Computed values

With LAK on r²SCAN geometries, we obtain for MgZnO2 (Pmc21) with 6.25% of the Zn sites occupied by Sb (1.3×10²¹ cm⁻³) (ordered alloy, neutral dopants (periodic supercell), pristine r2SCAN lattice, site symmetry C_s, spin-orbit coupling excluded) (remark: not checked against measurements; another form is close in energy, and other methods may prefer it) a Sb p level centre in the conduction band, measured from the valence-band maximum of 4.85 eV, a bottom of the Sb p level in the conduction band (above the valence band edge) of 4.25 eV, a highest energy of the Sb p-derived level in the conduction band, above the VBM of 5.61 eV, a filling of the conduction-band Sb p level of 0.0 % and a share on Sb of the Sb p level in the conduction band of 37 %.